{"compound": "amorphous InGaO_x (In/Ga = 1/5)", "system": "O atom (bonded to 1 In and 2 Ga; to 1 In and 1 Ga without the defect; 3.47 Å from the defect) at interstitial H (charge -1; as H on metal; nearest metals Ga at 1.7 Å, Ga at 1.8 Å, Ga at 2.7 Å, Ga at 3.2 Å and Ga at 3.2 Å)", "method": "HSE06 on r2SCAN geometries", "remark": "such values missed their lab check; a learned potential made the glass; usually not the lowest form at this charge", "¹⁷O quadrupolar coupling constant C_Q [MHz]": 5.87}
{"compound": "a-InGaZnO4 cooled at a rate of 3 × 10¹² K/s", "system": "O atom (of a hydroxyl; neighbours Ga at 1.90 Å (which has 4 O), Zn at 2.03 Å (4 O), Zn at 2.15 Å (5 O); H at 1.022 Å; 1.02 Å from the defect) at interstitial H (charge -1; as a hydroxyl; nearest metals Ga at 2.3 Å, Zn at 2.4 Å, Zn at 2.5 Å, Zn at 2.6 Å and In at 2.6 Å)", "method": "r²SCAN", "remark": "such values missed their lab check; a learned potential made the glass; it may ionize in a larger cell; metals trap two of the electrons, and in HSE06 such forms are almost never as stable as charge +1; the sign means little, as η is near 1", "¹⁷O quadrupolar coupling constant C_Q [MHz]": 3.85, "η_Q": 0.91}